Calculated properties

Within r²SCAN, V_O defect in the interface region of a-Hf₀.₅Zr₀.₅O₂ on a-SiO₂ (5.4 Å into the amorphous SiO2 from interface 1, total charge 0, reaction: Si-Si + H2 → Si-H + H-Si) (remark: one path at one site in one model; the products have a lower arrangement; not checked against measurements) is found to have a reverse barrier of 1.74 eV and a reaction energy (final less initial state) of 1.55 eV.
The etch step *NH + HF(g) → F (on 1 Mo) + *NH-H (HF splitting its H-F bond; once the site has reacted with 1 HF) on bare β-Mo2N(001) (1.44 nm² cell) was studied in r2SCAN+rVV10 (remark: not checked against measurements; a higher saddle may lie on the way; r2SCAN+rVV10's magnetism here may be an artefact; the saddle covers only a later part of the step; the saddle covers only part of the step; the surface is metastable, as it has a lower form), where its reverse barrier equals 1.43 eV.